Formula  Symmetry  Functional  Calculated band gap Eg [eV]
monoclinic GaInSSe2  Cc, no. 9  HISS  2.85
orthorhombic RhNiCa2  Immm, no. 71  HISS  0.00